crystal & space group & case & method & d_NN(Au–Ge) at q = +1 [Å] \\
\hline
ordered GeSe0.75S0.25 & P-1 & gold interstitial defect, ordered phase of the alloy & r²SCAN+rVV10 & 2.37 \\